- L10-ordered MnGa: DFT (LDA) density of states N(E) averaged over approximately EF ± 0.2 eV 0.468 states/eV per atom, ⟨vF⟩ 5.158 10⁵ m/s, spin polarisation near the Fermi level -29.23 %, maximum local spin moment 2.661 μB
- FeCoNi in P3m1, under uniaxial strain of +3% in the [0001] direction, other dimensions fixed: DFT (PBEsol) density of states N(E) averaged over approximately EF ± 0.2 eV 1.208 states/eV per atom, ⟨vF⟩ 2.541 10⁵ m/s, spin polarisation near the Fermi level -64.86 %, maximum local spin moment 2.413 μB, strain energy Es 10.56 meV/atom, uniaxial stress (+ tensile, − compressive) 10.86 GPa
- C3Si5 in R3m: DFT (PBEsol) density of states N(E) averaged over approximately EF ± 0.2 eV 0.171 states/eV per atom
- Sn6CSi3 in Cm: LAK density of states N(E) averaged over approximately EF ± 0.2 eV 0.128 states/eV per atom
- TaNiAgZn in P4mm, at 8 GPa: revPBE density of states N(E) averaged over approximately EF ± 0.2 eV 0.722 states/eV per atom
- LuFe2O4 in R-3m, FM spin arrangement: optB88-vdW density of states N(E) averaged over approximately EF ± 0.2 eV 0.561 states/eV per atom, spin polarisation near the Fermi level -68.82 %, maximum local spin moment 3.808 μB
- TiPtSi2 in Pmn21: DFT (PBEsol) density of states N(E) averaged over approximately EF ± 0.2 eV 0.431 states/eV per atom
- CoNiGeSi in Pmc21, under uniaxial strain of -1.5% in the [100] direction: DFT (PBEsol) density of states N(E) averaged over approximately EF ± 0.2 eV 0.367 states/eV per atom, strain energy Es 0.354 meV/atom, uniaxial stress (+ tensile, − compressive) -0.677 GPa